Simulation summary

## decomposition of H$_{2}$O* to OH* + H* over silicon-terminated Mo$_{3}$Si(110) with preadsorbed oxygen (17.7 atoms/nm²), lateral cell area: 1.35 nm²
harmonic transition-state theory on optB88-vdW//rev-vdW-DF2 results
remark: the same calculation in rev-vdW-DF2 missed its lab check on clean surfaces' barriers; the layer has a lower arrangement that the search missed; the barrier may be far too high, as the path may not begin at the reactant's lowest pose; the surface itself rearranges; counts from the reactant's rearranged layer; the top may be too high, as its layer is in a higher form than the reactant's; may include a further rebuilding of the surface; only an estimate, as no saddle converged; may be too fast, as any rise to the separated fragments isn't counted
log10(reaction probability per collision from the gas) at 300 °C, site blocking by the layer ignored: -11.1

## reaction Ru(PhEt)(chd)* → Ru(cyclo[C(CH2CH2)CHCHCHCHCH])(chd)* + H* on Ru(10-15) precovered with 1.2 PhEt per nm², 1.69 nm² cell, PhEt: ethylbenzene, chd: 1,3-cyclohexadiene
harmonic transition-state theory on rev-vdW-DF2 results
remark: this method missed its lab check on clean surfaces' barriers; may be too fast, as any rise to the separated fragments isn't counted
log10(reaction probability per collision from the gas) at 300 °C, site blocking by the layer ignored: 0.0